Simulation summary

[RPBE//r2SCAN+rVV10] otherwise uncovered Si(001)-2×1 surface, one Ge atom buried just below the reacting site, reaction SiH2Cl* → SiH2* + Cl* (decomposition of an adsorbed fragment; the group's Cl moves to a surface Si atom that is three or more bonds from its site, and its Si atom bonds to a surface Si atom that is two bonds from its site) at the two atoms of one dimer (Si-SiH2Cl and Si-Cl), slab model with a 2.36 nm² lateral cell (remark: r2SCAN+rVV10 missed its lab check on barriers; a state with two lone dangling bonds may have a lower, spin-polarized form; the reference surface relaxed to a lower form): forward reaction barrier, E_a,fwd = 0.72 eV, reverse activation barrier E_a(rev) = 1.01 eV
[ωB97M-V/SMD//B3LYP-D4] reaction of the F⁻ anion with Si(GeH3)(SiH3)(OH)–GeH3 (model compound for SiGe) that cleaves the Si–Ge linkage in water, microsolvated by 3 extra waters, 1 mol/L etchant, associative route (remark: this method missed its lab check; ωB97M-V's barriers for Ge and SiGe are far above those from measured etch rates): effective activation Gibbs energy at 25 °C (maximum rise above the lowest preceding minimum, reactants included) = 41.8 kJ/mol, log10 k (Eyring, per bond, k in s⁻¹, 25 °C, 1 M etchant) = 5.5, log10 of the bimolecular Eyring rate constant per bond (L mol⁻¹ s⁻¹, 25 °C, dilute limit) = 5.5